{"compound": "intermetallic NiCu2Sn4", "space_group": "No. 12", "method": "PBEsol", "cell volume per atom [Å³/atom]": 19.1}
{"compound": "intermetallic Ti4AgAl5", "space_group": "No. 123", "method": "vdW-DF3-opt1", "density of electronic states g(E) within roughly 0.4 eV on either side of the Fermi level [states/eV per atom]": 0.745}
{"compound": "Mg3MoO6", "space_group": "R-3", "method": "r²SCAN", "unit-cell edge length a [Å]": 8.607, "cell length c [Å]": 10.12}
{"compound": "yttrium tantalum carbide (Y2Ta2C3)", "space_group": "No. 12", "system": "(001) surface, 16.3 Å film", "method": "r2SCAN+D3(BJ)", "work function φ [eV]": 3.90}